Calculated properties

Crystal & Method & Valence offset (film less substrate) [eV] & Conduction offset (film less substrate) [eV] \\
\hline
cubic HfO$_2$(111)/LuNbO$_4$(22-1) heterojunction & r2SCAN+rVV10 with HSE06 band edges & 0.553 & 0.782 \\
BaSe$_3$(001)/Y$_3$TaO$_7$(010) heterojunction & r2SCAN+rVV10 with HSE06 band edges & 0.568 & -2.64 \\
Na$_2$Te(110)/Ca$_3$BiN(110) heterojunction & r2SCAN+rVV10 with HSE06 band edges & -2.34 & -0.325 \\
Sr$_3$P$_4$(010)/Cu$_2$ZnSiS$_4$(010) heterojunction & r2SCAN+rVV10 with HSE06 band edges & 0.986 & -0.213 \\